MgPd3Au (space group C2/c) by DFT-r2SCAN => E_form -0.43 eV atom⁻¹
GaTiSbO6 (space group P321) by r²SCAN+rVV10 => V/N 10.3 Å^3/atom
Bi2IrO7 (space group P21/c) by r²SCAN+rVV10 => magnetic moment 0.01 μB per atom
Mn2CrSbS6 (space group Imma) by r²SCAN+rVV10 => density 3.91 g/cm3, E_hull (compound itself excluded from the hull) 46 meV atom⁻¹, cohesive energy 3.97 eV atom⁻¹, N(EF) 0.26 per eV per atom